Simulation summary

1. LuPaO4 (R-3m): HSE06 hybrid DFT calculated minimum direct band gap 4.90 eV
2. Ta4C5(100) surface (I4/m): r2SCAN meta-GGA electron work function 4.69 eV
3. Lu12AlZr10O38(PO4) (Cm): r2SCAN meta-GGA V/N 15.2 Å³/atom
4. Bi15CuTi15MoO56 (C2): HSE06 hybrid DFT calculated band gap Eg 1.33 eV
5. Y4Zr3Ta4C8 (C2/m): r2SCAN meta-GGA net spin moment 0.00 μB per atom
6. Li2ZnGeSe2S2(121) surface (C2): band alignment (HSE06, as a correction to r2SCAN+rVV10) (remark: from the mean of two faces 0.3 eV apart; a learned potential puts a cut that couldn't be used 0.06 J/m² lower) HER driving force of conduction-band electrons at pH 7 from HSE06 0.27 eV, band-edge overpotential for oxygen evolution χ(O₂) at pH 7 (HSE06) 1.84 eV, limiting overpotential available for splitting neutral water on the most stable crystal face at the HSE06 level 0.27 eV
7. Ca2ScRhO6 (P21/c): r2SCAN meta-GGA shear modulus 80 GPa, modulus of elasticity in tension 206 GPa
8. ScCoP (Pnma): r2SCAN meta-GGA V/N 13.7 Å³/atom